orthorhombic potassium niobium oxide, sheared by +3.38% between the [001] and [100] axes | PBEsol | lowest q = 0 optical phonon frequency ν$_{opt}$ (minus sign if imaginary): 147.7 cm-1 | average ε$_{∞}$: 5.479 | long-wavelength refractive index n$_{∞}$ averaged over polarisation directions: 2.341; vs experiment: unstrained KNbO3 (Amm2): electronic permittivity 4.5 (single crystal, at 1060 nm, square of refractive index at 1.06 um), refractive index 2.2912 (single crystal, at 600 nm)